Ca5Ta4O15 in P321 | r2SCAN | crystal density 6.44 g cm⁻³ | ΔE vs. competing phases 22 meV per atom | E_coh 6.85 eV/atom
Mg3BeAl4Si4C9 in Cmcm | LDA | crystal density 3.16 g cm⁻³
ReIr4 in No. 87 | r2SCAN | crystal density 22.24 g cm⁻³ | ΔE vs. competing phases 57 meV per atom | E_coh 7.26 eV/atom | N(EF) 0.79 per eV per atom
La12BiNb3O28 in No. 6 | HSE06 | crystal density 6.44 g cm⁻³
CrPt4Ga2 in No. 62 | r2SCAN | crystal density 15.57 g cm⁻³ | ΔE vs. competing phases 46 meV per atom | E_coh 5.10 eV/atom | N(EF) 0.33 per eV per atom
Cs3TaP8 in No. 140 | vdW-DF-cx | crystal density 3.56 g cm⁻³ | ΔE vs. competing phases 191 meV per atom
SrRhGe3 in No. 65 | r2SCAN | crystal density 6.41 g cm⁻³ | ΔE vs. competing phases 88 meV per atom | E_coh 4.29 eV/atom | N(EF) 0.42 per eV per atom
V3Ni10Zn in No. 12 | r2SCAN | crystal density 8.70 g cm⁻³ | E_coh 4.63 eV/atom | N(EF) 0.54 per eV per atom